First-principles data

A sheet of ZrV2SnSe8 in C2 (1 layer) was studied in vdW-DF-cx, where its magnetization M equals 0.17 μB per atom.
I substituting for S in niobium monosulfide in P$\bar{3}$m1, No. 164 (1 of 18 replaced) was studied in r2SCAN, where its energy of substitution equals 3.60 eV.
A 2D slab of InSbSe in Cm, No. 8 (thickness of 2 layers) was studied in rev-vdW-DF2, where its cleavage energy equals 0.30 J/m2.
Within PBEsol, a neutral Zn vacancy in H2ZnSO5 in C2/c (36-atom cell, from the pure elements) is found to have a ΔE$_f$ of 6.52 eV.
Within HSE06, the (11$\bar{2}$0) facet of NaSe$_2$Tb in R$\bar{3}$m, No. 166 (d$_{slab}$ = 8.2 Å) (remark: doubtful: this k-mesh is coarse for a metal) is found to have a CBM depth below vacuum of 2.49 eV.
Within BEEF-vdW, Br$_5$ClCs$_2$Ir in I4mm, No. 107 (remark: doubtful: it includes the strain energy of another functional's geometry) is found to have a formation energy per atom of -1.21 eV atom⁻¹.
MnPdTe$_4$ in C2/m, No. 12 was studied in r2SCAN (remark: doubtful), where its G$_{VRH}$ equals 13.96 GPa, its VRH Young's modulus equals 36.93 GPa, its VRH Poisson's ratio equals 0.322, its speed of sound (longitudinal, polycrystalline) equals 2.744 km/s, its transverse sound velocity v$_t$ of the polycrystalline aggregate equals 1.405 km/s and its Debye temperature (elastic) equals 157.6 K.
The (010) facet of AlAsGaSb in Cm, No. 8 (d$_{slab}$ = 13.3 Å) was studied in HSE06 (remark: doubtful: it includes the strain energy of another functional's geometry), where its γ$_{surf}$ equals 0.43 J/m2.
GeSnTe$_3$ in P$\bar{3}$1m, No. 162 was studied in rev-vdW-DF2, where its calculated E$_g$ equals 0.00 eV.
The (10-10) surface of Li3CeBi2 in P-3m1 (12.1 Å film) was studied in SCAN+rVV10 (remark: doubtful: it includes the strain energy of another functional's geometry), where its γ$_{surf}$ equals 1.02 J/m2.
Within vdW-DF3-opt1, the (100) facet of AuBi$_2$Sr in P4/nmm, No. 129 (d$_{slab}$ = 4.7 Å) is found to have a vacuum work function of 3.95 eV.
Within LDA, Au$_2$RhY in I4/mmm, No. 139 (remark: without LO-TO splitting) is found to have a top zone-centre optical mode of 197 cm⁻¹.
Pt2Pd2Sn in C2/m was studied in PBEsol, where its compression modulus equals 212 GPa.
The (100) facet of AuCaIn in Pnma, No. 62 (d$_{slab}$ = 7.3 Å) was studied in r2SCAN, where its γ$_{surf}$ equals 0.91 J/m2.
Pb substituting for Li in lithium triniobate in Cm, No. 8 (1 of 4 replaced) was studied in MS1 (remark: doubtful: the moment doesn't fit the electron count, so bands are partly filled on this k-mesh), where its net spin magnetisation per cell equals 0.874 Bohr magnetons and its largest on-site spin moment equals 0.195 Bohr magnetons.
Ag substituting for Ge in MgGeP2 in I-42d (12.5% Ag) was studied in PBEsol+SOC (remark: doubtful: the moment doesn't fit the electron count, so bands are partly filled on this k-mesh), where its net spin magnetisation per cell equals 0.885 Bohr magnetons, its largest on-site spin moment equals 0.081 Bohr magnetons and its largest single-atom μ$_{orb}$ (magnitude) equals 0.007 Bohr magnetons.